First-principles data

CdTe, nickel incorporated on the cadmium sublattice | HSE06 hybrid DFT | distance between Ni and its nearest neighbor Te in the 0 charge state 2.63 Å | off-center distance of the Ni dopant, charge state 0 0.09 Å | distance between Ni and its nearest neighbor Te in the -1 charge state 2.60 Å | off-center distance of the Ni dopant, charge state -1 0.03 Å